1. ordered Sn0.5Ge0.5 (P6_3mc): PET-OMAD-S (machine-learned potential) volume 28.5 Å³/atom
2. InB2N3, two-dimensional (2D) nanosheet, +1.5% uniaxial strain in its plane, at right angles to a shortest lattice vector: PBE calculated band gap 3.12 eV
3. Al4B4N7Sb (Pmm2): MACE-MPA-0 (machine-learned potential) (remark: doubtful: it includes the strain energy of another functional's geometry) formation energy -0.41 eV/atom
4. ordered K0.5Rb0.5BiF4 (P2/m): PBEsol (remark: without LO-TO splitting) highest zone-center phonon frequency 421 cm-1